First-principles data

CsB2O3F (space group P3); HSE06 hybrid DFT; formation enthalpy -2.60 eV atom⁻¹